DFT results

amorphous InGaZnO4, In atom (neighbours O at 2.05, 2.11, 2.22, 2.25, 2.27 and 2.61 Å; nearest metal Zn at 3.04 Å; 2.66 Å from the defect) at interstitial H (charge +1; as a hydroxyl; nearest metals Ga at 2.4 Å, In at 2.5 Å, In at 2.7 Å, In at 2.9 Å and In at 3.0 Å) by r²SCAN (remark: such values missed their lab check, which had only other elements; a learned potential made the glass) → ¹¹⁵In NMR quadrupolar coupling parameter C_Q -338 MHz, electric-field-gradient (EFG) asymmetry η 0.13
amorphous In-Ga-Zn oxide (In:Ga:Zn = 2:1:1), In atom (bonded to 6 O at 2.08 to 2.38 Å), defect-free, quenched sample 1 by HSE06 on r2SCAN geometries (remark: such values missed their lab check, which had only other elements; a learned potential made the glass) → ¹¹⁵In NMR quadrupolar coupling parameter C_Q 218 MHz
amorphous In-Ga-Zn-O (In:Ga:Zn = 2:3:1), In atom (bonded to 6 O at 2.09 to 2.36 Å), defect-free, quenched sample 2 by LAK on r2SCAN geometries (remark: such values missed their lab check, which had only other elements; a learned potential made the glass) → ¹¹⁵In NMR quadrupolar coupling parameter C_Q 126 MHz
amorphous In-Ga-Zn-O (In:Ga:Zn = 1:2:1), In atom (with a share of the trapped electrons; neighbours O at 2.12, 2.14, 2.22, 2.31 and 2.52 Å; nearest metal Ga at 2.60 Å; 4.31 Å from the defect) at interstitial H (charge -1; as a hydroxyl; nearest metals Ga at 2.4 Å, In at 2.5 Å, Ga at 2.8 Å, Ga at 2.9 Å and In at 3.0 Å) by LAK on r2SCAN geometries (remark: such values missed their lab check, which had only other elements; a learned potential made the glass; it may ionize in a larger cell; metals trap two of the electrons, and in HSE06 such forms are almost never as stable as charge +1; includes a lasting rearrangement of the glass) → ¹¹⁵In NMR quadrupolar coupling parameter C_Q 322 MHz, electric-field-gradient (EFG) asymmetry η 0.61
amorphous In-Ga-Zn-O (In:Ga:Zn = 4:1:1), In atom (with a share of the trapped electrons; neighbours O at 2.16, 2.22, 2.25, 2.27 and 2.61 Å; nearest metal In at 2.73 Å; 5.83 Å from the defect) at an O vacancy holding one H (charge -1; as H on metal; the missing O was bonded to 3 In and 1 Zn; nearest metals Zn at 1.6 Å, In at 2.1 Å, In at 2.2 Å, In at 3.6 Å and In at 3.7 Å) by r²SCAN (remark: such values missed their lab check, which had only other elements; a learned potential made the glass; it may ionize in a larger cell; metals trap two of the electrons, and in HSE06 such forms are almost never as stable as charge +1; includes a lasting rearrangement of the glass) → ¹¹⁵In NMR quadrupolar coupling parameter C_Q -255 MHz, electric-field-gradient (EFG) asymmetry η 0.79
amorphous In-Ga-Zn-O (In:Ga:Zn = 4:2:3), In atom (bonded to 5 O; 2.52 Å from the defect) at an O vacancy holding two H (charge +2; as one H on metal and a hydroxyl; the missing O was bonded to 1 In, 1 Ga and 2 Zn; nearest metals Ga at 1.8 Å, Zn at 2.1 Å, In at 2.5 Å, Zn at 2.9 Å and Zn at 3.5 Å) by HSE06 on r2SCAN geometries (remark: such values missed their lab check, which had only other elements; a learned potential made the glass) → ¹¹⁵In NMR quadrupolar coupling parameter C_Q 246 MHz
indium zinc oxide (amorphous, 5 In per 1 Zn), In atom (bonded to 5 O and 1 H; to 6 O without the defect; 1.99 Å from the defect) at an O vacancy holding one H (charge +1; as H on metal; the missing O was bonded to 4 In and 1 Zn; nearest metals Zn at 1.9 Å, In at 2.4 Å, In at 2.6 Å, In at 2.8 Å and In at 2.8 Å) by r²SCAN (remark: such values missed their lab check, which had only other elements; a learned potential made the glass) → ¹¹⁵In NMR quadrupolar coupling parameter C_Q 201 MHz, electric-field-gradient (EFG) asymmetry η 0.83
amorphous In-Ga-Zn oxide (In:Ga:Zn = 1:1:2), In atom (bonded to 5 O; 2.76 Å from the defect) at interstitial H (charge +1; as a hydroxyl; nearest metals Zn at 2.2 Å, Zn at 2.5 Å, In at 2.6 Å, In at 2.8 Å and In at 2.8 Å) by LAK on r2SCAN geometries (remark: such values missed their lab check, which had only other elements; a learned potential made the glass) → ¹¹⁵In NMR quadrupolar coupling parameter C_Q -214 MHz